Simulation summary

SnRh2As in P21 by r²SCAN+rVV10 => magnetic moment per atom 0.00 Bohr magnetons per atom
PtTaCu2Te4 in Fmm2 by r²SCAN+rVV10 => mean atomic volume 26.1 Å³ per atom
In2Si4O9 in P63/m, (12-30) face by DFT-r2SCAN => surface energy σ 0.92 J m⁻²
CsPt5Ga8 in P4/mbm by DFT-r2SCAN => ρ_calc 9.65 g cm⁻³, decomposition energy (negative if stable) 193 meV atom⁻¹, cohesion energy 4.12 eV atom⁻¹, electronic DOS g(EF) 0.37 per eV per atom
Ti10Si3B17 in Imma by DFT-r2SCAN => ρ_calc 4.44 g cm⁻³, decomposition energy (negative if stable) 55 meV atom⁻¹, cohesion energy 6.51 eV atom⁻¹, electronic DOS g(EF) 0.14 per eV per atom
Al2RhFe in I4/mmm, (112) face by DFT-r2SCAN => vacuum work function 4.73 eV
Hg5S5O4 in P1 by r²SCAN+rVV10 => magnetic moment per atom 0.00 Bohr magnetons per atom
WScCsO3F4 in P1 by r²SCAN+rVV10 => compression modulus 36 GPa
Al2Ag5O4 in P-3m1 by DFT-r2SCAN => mean atomic volume 12.7 Å³ per atom
KLiAgSbS4 in I-4 by r²SCAN+rVV10 => ΔHf -0.75 eV atom⁻¹
SnMgI4 in P-3m1 by DFT-r2SCAN => compression modulus 10 GPa
Zr2Y15N19 in P4/mmm by DFT-r2SCAN => magnetic moment per atom 0.00 Bohr magnetons per atom